DFT results

## initially bare GaAs(110), after adsorbing 8.9 HF per nm², 1.35 nm² cell
r2SCAN+rVV10 results
remark: from a provisional projection
⟨ICOHP⟩ of H–F bonds, added H bound to 1 F: -9.02 eV
average covalent bond order ICOBI between H and F for newly added H bonded to 1 F: 0.63